DFT results

At the ωB97M-V//PBE0-D3(BJ) level, the gas-phase reaction Ga(Me-amd)3 + H2O → Ga(OH)(Me-amd)2 + HMe-amd (Me-amd: N,N'-dimethylacetamidinato) (remark: not checked against measurements; the saddle lies below the separated products; the reactants first form a complex; the barrier from the reactants' complex may be much higher) shows a Gibbs energy of activation at 298 K and 1 bar (one step, from separated reactants) of 7 kJ/mol, a Gibbs energy of activation at 500 K and 1 bar (one step, from separated reactants) of 44 kJ/mol and a Gibbs energy of activation at 700 K and 1 bar (one step, from separated reactants) of 80 kJ/mol.